Formula, Case, Method, Remark, Bond length averaged over the stretching bonds [Å]
OH-terminated amorphous SiO2 (4.1 OH nm⁻²), "band of the Si-O stretch of OH bonded to Si (mixed with the motion of the slab's own bonds; 3 modes per cell) at the reacting site before the step O-H* + SiH3(NiPr2) → O-SiH3* + HNiPr2, 1.5 nm² supercell", DFT (PBEsol), "one small patch, and a learned potential made the glass", 1.628
clean Si(100)-p(2×2) with buckled dimers, "band of the Si-O stretch of O bonded to Mo and Si (mixed with the Mo-O stretch of O bonded to Mo and Si; one mode per cell) at the reacting site after the step MoO2Cl2 → MoO2Cl* + Cl*, 1.2 nm² supercell", DFT (PBEsol), the product may have lower forms, 1.689